| Crystal | Symmetry | Case | Method | Remark | Result |
|---|---|---|---|---|---|
| fivefold site of ScF3(100) | - | top Sc atom (originally bonded to 5 F) carrying 2 CH3COO (the surface has 2 F fewer), 1.62 nm² surface cell | r2SCAN+rVV10 | a state may be metastable; includes a rearrangement of the surface | Bader charge on Sc 2.26 e; Q_Bader(ligands, total) -1.39 e; outward movement of the Sc atom 0.08 Å; shortest bond distance from the Sc atom to the surface 2.00 Å; residual coordination number of the Sc atom to the surface 4 |
| silicon carbodiimide nitride | Aea2, No. 41 | Si-site Sc (ScSi) | r²SCAN | - | net atomic charge of Sc from Bader analysis, defect charge state -1 1.98 e |